Simulation summary

Task: estimate the PBEsol result for AlIn5P3As3 (Cm) (remark: doubtful: it includes the strain energy of another functional's geometry).
Answer: energy of mixing from Al2PAs and In2PAs in the Cm structure 4.055 meV/atom

Task: estimate the PW91 result for Al5InP3As3 (P1) (remark: doubtful: it includes the strain energy of another functional's geometry).
Answer: energy of mixing from Al2PAs and In2PAs in the Cm structure 7.924 meV/atom